Computed values

[PET-OMat-S (machine-learned potential)] NiSi (space group P63/mmc), started as wurtzite: ΔHf = 0.0 eV/atom; vs experiment: NiSi (Pnma): formation enthalpy = -89.6 kJ/mol (298 K)
[PET-MAD-S 1.6 (machine-learned potential)] tetragonal Sr2HfSnS6 (space group P4/mmm), at 2.5 GPa: volume = 24 Å3/atom
[PBE] orthorhombic MnCd3SeTe3 (space group Amm2), at 4 GPa: net spin moment = 0.6 μB/atom
[MACE-MPA-0 (machine-learned potential)] Sr2TiMnTe6 (space group P-3m1) (remark: without LO-TO splitting): highest phonon wavenumber at q = 0 (without LO–TO splitting) = 209 1/cm
[PBE] Sc12MnCoTe4 (space group P-62m), at 8 GPa: DOS near EF (about ±0.4 eV) = 0.954 states/eV per atom
[PBEsol] monoclinic ordered Ge0.5Si2.5N4 (space group Pm), -1.5% biaxial strain in the (001) plane: first-shell N bond distance (max.) = 1.825 Å, εzz (z normal to the (001) plane) = 1.118 %
[PBE] CuAu-ordered GaP0.5As0.5 (space group P-4m2) (remark: without LO-TO splitting): highest phonon wavenumber at q = 0 (without LO–TO splitting) = 331 1/cm
[r²SCAN] monoclinic Al4NPAs2 (space group Cm), +1.5% biaxial strain in the (001) plane: volume = 19 Å3/atom